[HSE06 on r²SCAN geometries] InGaZnO4 with an amorphous structure, O atom (bonded to 1 Ga and 2 Zn; 3.73 Å from the defect) at interstitial H (charge +1; as a hydroxyl; nearest metals Ga at 2.4 Å, Zn at 2.6 Å, Ga at 2.6 Å, Ga at 3.1 Å and Zn at 3.1 Å) (remark: such values missed their lab check; a learned potential made the glass): electric quadrupole coupling constant C_Q of the O-17 nucleus = 4.82 MHz
[HSE06 on r²SCAN geometries] amorphous InGaO_x (In/Ga = 1/1), O atom (bonded to 3 In at 2.04 to 2.08 Å), defect-free, quenched sample 2 (remark: such values missed their lab check; a learned potential made the glass): electric quadrupole coupling constant C_Q of the O-17 nucleus = 6.22 MHz
[r²SCAN] non-crystalline In–Ga–Zn oxide with [In]:[Ga]:[Zn] = 3:1:2, O atom (bonded to 2 In and 2 Zn; 3.19 Å from the defect) at an O vacancy holding one H (charge +1; as H on metal; the missing O was bonded to 3 In; nearest metals In at 2.0 Å, In at 2.3 Å, In at 2.5 Å, Zn at 3.6 Å and In at 3.7 Å) (remark: such values missed their lab check; a learned potential made the glass): electric quadrupole coupling constant C_Q of the O-17 nucleus = 2.77 MHz, η (EFG) = 0.55
[r²SCAN] non-crystalline In–Ga–Zn oxide with [In]:[Ga]:[Zn] = 1:1:4, O atom (bonded to 4 Zn; 2.82 Å from the defect) at an O vacancy holding one H (charge -1; as H on metal; the missing O was bonded to 1 Ga and 3 Zn; nearest metals Ga at 1.7 Å, Zn at 2.0 Å, Zn at 2.5 Å, Zn at 2.6 Å and Zn at 3.3 Å) (remark: such values missed their lab check; a learned potential made the glass; it may ionize in a larger cell; metals trap two of the electrons, and in HSE06 such forms are almost never as stable as charge +1; includes a lasting rearrangement of the glass; the sign means little, as η is near 1): electric quadrupole coupling constant C_Q of the O-17 nucleus = -2.55 MHz, η (EFG) = 1
[LAK on r²SCAN geometries] amorphous In-Ga-Zn oxide (In:Ga:Zn = 5:1:3), O atom (bonded to 3 In; 3.27 Å from the defect) at an O vacancy (charge 0; the missing O was bonded to 3 In and 1 Zn; nearest metals In at 1.7 Å, In at 1.8 Å, In at 2.7 Å, Zn at 2.7 Å and In at 3.6 Å) (remark: such values missed their lab check; a learned potential made the glass): electric quadrupole coupling constant C_Q of the O-17 nucleus = 4.10 MHz
[LAK on r²SCAN geometries] amorphous InZnO_x (In/Zn = 1/1), O atom (bonded to 4 Zn; 3.74 Å from the defect) at an O vacancy holding two H (charge +2; as one H on metal and a hydroxyl; the missing O was bonded to 3 In and 1 Zn; nearest metals Zn at 1.9 Å, In at 2.2 Å, In at 2.2 Å, In at 2.7 Å and Zn at 3.3 Å) (remark: such values missed their lab check; a learned potential made the glass; the structure isn't a minimum in HSE06): electric quadrupole coupling constant C_Q of the O-17 nucleus = 2.27 MHz
[HSE06 on r²SCAN geometries] amorphous In-Ga-Zn oxide (In:Ga:Zn = 4:2:3), O atom (bonded to 4 In; 2.43 Å from the defect) at an O vacancy holding one H (charge -1; as H on metal; the missing O was bonded to 3 In; nearest metals In at 1.4 Å, In at 2.1 Å, In at 2.3 Å, Zn at 2.9 Å and Zn at 3.3 Å) (remark: such values missed their lab check; a learned potential made the glass; it may ionize in a larger cell; metals trap two of the electrons, and in HSE06 such forms are almost never as stable as charge +1): electric quadrupole coupling constant C_Q of the O-17 nucleus = 3.54 MHz
[LAK on r²SCAN geometries] non-crystalline In–Ga–Zn oxide with [In]:[Ga]:[Zn] = 1:1:2, O atom (bonded to 2 In, 1 Ga and 1 Zn; 2.96 Å from the defect) at an O vacancy holding one H (charge +1; as H on metal; the missing O was bonded to 1 Ga and 2 Zn; nearest metals Zn at 1.7 Å, Zn at 1.8 Å, Ga at 2.6 Å, Zn at 3.1 Å and Ga at 3.2 Å) (remark: such values missed their lab check; a learned potential made the glass): electric quadrupole coupling constant C_Q of the O-17 nucleus = 4.11 MHz
[LAK on r²SCAN geometries] non-crystalline In–Ga–Zn oxide with [In]:[Ga]:[Zn] = 2:2:1, O atom (bonded to 1 In and 2 Ga; 3.62 Å from the defect) at interstitial H (charge +1; as a hydroxyl; nearest metals Ga at 2.3 Å, Zn at 2.5 Å, Zn at 2.9 Å, In at 3.0 Å and In at 3.1 Å) (remark: such values missed their lab check; a learned potential made the glass; the sign means little, as η is near 1): electric quadrupole coupling constant C_Q of the O-17 nucleus = -3.76 MHz
[HSE06 on r²SCAN geometries] non-crystalline In–Ga–Zn oxide with [In]:[Ga]:[Zn] = 2:1:2, O atom (bonded to 1 In, 1 Ga and 1 Zn; 3.32 Å from the defect) at interstitial H (charge +1; as a hydroxyl; nearest metals Zn at 2.5 Å, Zn at 2.6 Å, In at 2.8 Å, Zn at 2.9 Å and Zn at 3.0 Å) (remark: such values missed their lab check; a learned potential made the glass): electric quadrupole coupling constant C_Q of the O-17 nucleus = 4.88 MHz
[LAK on r²SCAN geometries] non-crystalline In–Ga–Zn oxide with [In]:[Ga]:[Zn] = 10:1:1, O atom (bonded to 3 In and 1 Zn; 3.37 Å from the defect) at interstitial H (charge -1; as a hydroxyl; nearest metals In at 2.4 Å, In at 2.5 Å, In at 2.6 Å, In at 2.7 Å and In at 2.9 Å) (remark: such values missed their lab check; a learned potential made the glass; the structure isn't a minimum in HSE06; it may ionize in a larger cell; metals trap two of the electrons, and in HSE06 such forms are almost never as stable as charge +1; includes a lasting rearrangement of the glass): electric quadrupole coupling constant C_Q of the O-17 nucleus = -1.57 MHz
[LAK on r²SCAN geometries] amorphous In-Zn oxide (In:Zn = 1:5), O atom (bonded to 1 In and 3 Zn; 2.60 Å from the defect) at interstitial H (charge -1; as a hydroxyl; nearest metals Zn at 2.3 Å, Zn at 2.3 Å, In at 2.5 Å, Zn at 2.6 Å and Zn at 2.6 Å) (remark: such values missed their lab check; a learned potential made the glass; it may ionize in a larger cell; metals trap two of the electrons, and in HSE06 such forms are almost never as stable as charge +1; includes a lasting rearrangement of the glass; the sign means little, as η is near 1): electric quadrupole coupling constant C_Q of the O-17 nucleus = -2.68 MHz
[r²SCAN] amorphous In-Ga-Zn oxide (In:Ga:Zn = 4:1:1), O atom (bonded to 2 In and 1 Zn; 3.29 Å from the defect) at an O vacancy (charge +2; the missing O was bonded to 3 In and 1 Zn; nearest metals In at 2.3 Å, In at 2.4 Å, In at 2.4 Å, Zn at 2.7 Å and Ga at 3.6 Å) (remark: such values missed their lab check; a learned potential made the glass; includes a lasting rearrangement of the glass): electric quadrupole coupling constant C_Q of the O-17 nucleus = 4.59 MHz, η (EFG) = 0.06
[LAK on r²SCAN geometries] amorphous In-Ga-Zn oxide (In:Ga:Zn = 1:2:1), O atom (bonded to 2 Ga and 1 Zn; 3.49 Å from the defect) at an O vacancy holding one H (charge -1; as H on metal; the missing O was bonded to 1 Ga and 3 Zn; nearest metals Zn at 1.7 Å, Zn at 1.8 Å, Zn at 2.3 Å, Ga at 2.8 Å and In at 3.5 Å) (remark: such values missed their lab check; a learned potential made the glass; metals trap two of the electrons, and in HSE06 such forms are almost never as stable as charge +1): electric quadrupole coupling constant C_Q of the O-17 nucleus = 4.96 MHz
[HSE06 on r²SCAN geometries] non-crystalline In–Ga–Zn oxide with [In]:[Ga]:[Zn] = 2:1:1, O atom (bonded to 3 In and 1 Zn; 2.85 Å from the defect) at an O vacancy holding one H (charge +1; as H on metal; the missing O was bonded to 3 In and 1 Zn; nearest metals In at 1.9 Å, In at 2.2 Å, In at 2.3 Å, Ga at 3.5 Å and Zn at 3.5 Å) (remark: such values missed their lab check; a learned potential made the glass; includes a lasting rearrangement of the glass): electric quadrupole coupling constant C_Q of the O-17 nucleus = -2.59 MHz
[r²SCAN] non-crystalline In–Ga–Zn oxide with [In]:[Ga]:[Zn] = 1:3:2, O atom (bonded to 1 In, 1 Ga and 1 Zn at 1.81 to 2.08 Å), defect-free, quenched sample 7 (remark: such values missed their lab check; a learned potential made the glass): electric quadrupole coupling constant C_Q of the O-17 nucleus = 4.29 MHz, η (EFG) = 0.66
[r²SCAN] non-crystalline In–Ga–Zn oxide with [In]:[Ga]:[Zn] = 1:3:6, O atom (bonded to 2 Ga and 1 Zn; 2.89 Å from the defect) at interstitial H (charge +1; as a hydroxyl; nearest metals Ga at 2.4 Å, Zn at 2.6 Å, Zn at 2.7 Å, Zn at 2.8 Å and Ga at 3.2 Å) (remark: such values missed their lab check; a learned potential made the glass): electric quadrupole coupling constant C_Q of the O-17 nucleus = 5.27 MHz, η (EFG) = 0.39
[HSE06 on r²SCAN geometries] amorphous InZnO_x (In/Zn = 2/1), O atom (neighbours Zn at 1.92 Å (which has 4 O), In at 2.07 Å (5 O), In at 2.10 Å (6 O), In at 2.42 Å (6 O); 1.86 Å from the defect) at an O vacancy (charge +2; the missing O was bonded to 3 In and 1 Zn; nearest metals Zn at 1.9 Å, In at 2.3 Å, In at 2.6 Å, In at 2.7 Å and In at 3.2 Å) (remark: such values missed their lab check; a learned potential made the glass): electric quadrupole coupling constant C_Q of the O-17 nucleus = -1.57 MHz, η (EFG) = 0.56
[LAK on r²SCAN geometries] non-crystalline In–Ga–Zn oxide with [In]:[Ga]:[Zn] = 1:4:1, O atom (bonded to 2 In and 1 Ga; 2.94 Å from the defect) at interstitial H (charge -1; as H on metal; nearest metals In at 1.9 Å, In at 2.0 Å, Zn at 2.8 Å, In at 2.9 Å and Ga at 3.2 Å) (remark: such values missed their lab check; a learned potential made the glass; usually not the lowest form at this charge): electric quadrupole coupling constant C_Q of the O-17 nucleus = 4.51 MHz
[LAK on r²SCAN geometries] non-crystalline In–Ga–Zn oxide with [In]:[Ga]:[Zn] = 2:1:3, O atom (bonded to 2 In and 2 Zn; to 2 In and 1 Zn without the defect; 3.13 Å from the defect) at an O vacancy holding one H (charge -1; as H on metal; the missing O was bonded to 2 In and 2 Zn; nearest metals Zn at 1.9 Å, In at 1.9 Å, Zn at 2.3 Å, In at 2.6 Å and Zn at 3.7 Å) (remark: such values missed their lab check; a learned potential made the glass; it may ionize in a larger cell; metals trap two of the electrons, and in HSE06 such forms are almost never as stable as charge +1; the sign means little, as η is near 1): electric quadrupole coupling constant C_Q of the O-17 nucleus = -3.26 MHz
[LAK on r²SCAN geometries] amorphous In-Ga-Zn oxide (In:Ga:Zn = 5:1:6), O atom (bonded to 1 In and 2 Zn; to 2 In and 2 Zn without the defect; 3.49 Å from the defect) at an O vacancy holding one H (charge -1; as H on metal; the missing O was bonded to 1 In, 1 Ga and 1 Zn; nearest metals In at 1.7 Å, In at 2.0 Å, In at 2.3 Å, Zn at 2.3 Å and Zn at 3.7 Å) (remark: such values missed their lab check; a learned potential made the glass; the structure isn't a minimum in HSE06; metals trap two of the electrons, and in HSE06 such forms are almost never as stable as charge +1): electric quadrupole coupling constant C_Q of the O-17 nucleus = 2.73 MHz
[HSE06 on r²SCAN geometries] amorphous In-Ga-Zn oxide (In:Ga:Zn = 3:1:1), O atom (bonded to 2 In and 1 Ga at 1.86 to 2.16 Å), defect-free, quenched sample 2 (remark: such values missed their lab check; a learned potential made the glass): electric quadrupole coupling constant C_Q of the O-17 nucleus = 2.12 MHz
[r²SCAN with semicore states] amorphous InGaO_x (In/Ga = 1/5), O atom (bonded to 3 Ga at 1.87 to 1.92 Å), defect-free, quenched sample 2 (remark: such values missed their lab check; a learned potential made the glass): electric quadrupole coupling constant C_Q of the O-17 nucleus = 7.03 MHz
[r²SCAN] amorphous GaZnO_x (Ga/Zn = 1/5), O atom (bonded to 4 Zn at 1.90 to 2.02 Å), defect-free, quenched sample 1 (remark: such values missed their lab check; a learned potential made the glass): electric quadrupole coupling constant C_Q of the O-17 nucleus = 1.59 MHz, η (EFG) = 0.83